DFT results

the reaction Mo((CH3)3CN)2Cl2* → Mo((CH3)3CN)Cl2* + (CH3)3CN* on Mo(110) precovered with 11.4 O per nm², 1.75 nm² cell by harmonic transition-state theory on optB88-vdW//rev-vdW-DF2 (remark: the same calculation in rev-vdW-DF2 missed its lab check on clean surfaces' barriers; the layer has a lower arrangement that the search missed; the layer rearranges into a higher form than its reference, and a lower one may exist; may be too fast, as any rise to the separated fragments isn't counted) => log10 of the reactive sticking coefficient at 300 °C, neglecting site blocking by the layer -0.1
reaction Ir(C2H4)2(Cp)* → Ir(cyclo[CCHCHCHCH])(C2H4)2* + H* on Ir(111) precovered with 5.6 NH per nm², lateral cell area: 1.61 nm² by harmonic transition-state theory on optB88-vdW//rev-vdW-DF2 (remark: the same calculation in rev-vdW-DF2 missed its lab check on clean surfaces' barriers; counts from the reactant's rearranged layer; the search may have missed a lower arrangement of the layer; may be too fast, as any rise to the separated fragments isn't counted) => log10 of the reactive sticking coefficient at 300 °C, neglecting site blocking by the layer -1.9
Rh(CH2CHCH2)3* → Rh(CH2CHCH2)2(CH2CHCH)* + H* on Rh(111) precovered with 10.2 O/nm², lateral cell area: 1.57 nm² by harmonic transition-state theory on RPBE//rev-vdW-DF2 (remark: any barrier to entering the layer is left out; may be too fast, as any rise to the separated fragments isn't counted) => log10 of the reactive sticking coefficient at 300 °C, neglecting site blocking by the layer -15.6
reaction Ru(Me-amd)2(CO)2* → Ru(CH3NC(CH3)NCH2)(Me-amd)(CO)2* + H* on Ru(10-15) precovered with 5.9 CH3 per nm², 1.69 nm² cell, Me-amd: N,N'-dimethylacetamidinate by harmonic transition-state theory on RPBE//rev-vdW-DF2 (remark: the layer rearranges into a higher form than its reference, and a lower one may exist; the search may have missed a lower arrangement of the layer; may be too fast, as any rise to the separated fragments isn't counted) => log10 of the reactive sticking coefficient at 300 °C, neglecting site blocking by the layer -51.1